First-principles data

Calculations on Rb6CdBr8F32 (P422, tetragonal) with DFT-HSE06 yield a calculated band gap of 4.6 eV.